Calculated properties

With optB86b-vdW, we obtain for a (010) slab of YB<sub>2</sub>C in Pbam (13.6-Å-thick slab) a workfunction of 3.45 eV.
With r2SCAN+SOC, we obtain for a (100) slab of EuC<sub>2</sub> in I4/mmm (3.8-Å-thick slab) a workfunction of 3.59 eV.